Calculated properties

| crystal | symmetry | case | theory | remark | result |
|---|---|---|---|---|---|
| Cs2PoAt6 | Fm-3m | - | GGA-PBEsol | - | G_VRH 5.64 GPa; VRH-averaged elastic modulus E 14.76 GPa; single-crystal elastic constant C11 17.84 GPa; single-crystal elastic constant C12 10.32 GPa; single-crystal elastic constant C44 7.40 GPa |
| Ir2O2F3 | - | (001)-oriented film, ≈11-Å-thick layer with the outermost F substituted by Br, indices in the ordered crystal's lattice basis | HSE | doubtful | calculated Eg 0.81 eV |
| Y2RuNi | P4/mmm | Ca_{Y} center, 1 in every 16 substituted | r2SCAN+rVV10+SOC | - | energy of substitution 1.19 eV |
| Ru3Rh | Imm2 | (1 0 0) surface, film thickness 5.4 Å | GGA-PBEsol | - | surface energy per unit area 3.59 J/m² |
| Au3Ag8 | C2/m | - | EAM (force field) | - | G_VRH 34.25 GPa; VRH-averaged elastic modulus E 93.48 GPa; Poisson's ratio (Voigt–Reuss–Hill average) 0.364; longitudinal sound speed in the polycrystalline material 3.508 km/s; transverse elastic wave velocity in the polycrystal 1.620 km/s; Debye temperature from elastic wave velocities 212.1 K |
| MgAu6Ge | P4/mmm | Sn_{Ge} center, 1 in every 4 substituted | GGA-PBEsol | - | energy of substitution -0.49 eV |
| Y2CuAs2 | P63/mmc | - | SOGGA | doubtful: it includes the strain energy of another functional's geometry | formation energy -1.20 eV/atom |
| TlCuS | P4/nmm | two-dimensional crystal, 2 ML | HSE | - | VBM depth below vacuum 3.43 eV |
| Ta3W3Mo | Cm | Nb substituting for W (site 1 of 3), 1 in 12 | GGA-PBEsol | - | energy of substitution 0.02 eV |
| Cr4InAlC2 | P-6m2 | (11-20) surface, film thickness 5.7 Å | r²SCAN | - | net magnetic moment μ 0.97 μ_B/atom |
| Heusler Ni2MnSn | Fm-3m | (110) surface, 6.3 Å film | GGA-PBEsol | - | DOS within ~0.2 eV of EF 0.587 states/eV per atom; spin polarization near the Fermi level -18.10 %; maximum local spin moment 3.773 Bohr magnetons |
| BaMg5Pt2 | Immm | (0 1 0) surface, film thickness 4.1 Å | r2SCAN+SOC | - | workfunction 3.09 eV |
| ScRhCoSi2 | I-4m2 | Rh_{Co}^0 center, calculated in a cell of 25 atoms | GGA-PBEsol | - | DOS within ~0.4 eV of EF 0.479 states/eV per atom |
| BaMgSnAs2 | Cmc21 | (100) surface, 9.1 Å film | N12-SX | doubtful: this k-mesh is coarse for a metal | CBM depth below vacuum 2.25 eV |
| Sr2GeF8 | C2/m | - | HSE | - | mean atomic volume 15.0 A^3/atom |
| HfZrTaS6 | - | two-dimensional crystal | r²SCAN | - | unit-cell edge length a 3.557 Å; b-axis length 18.56 Å; thickness between the outermost atoms 2.963 Å |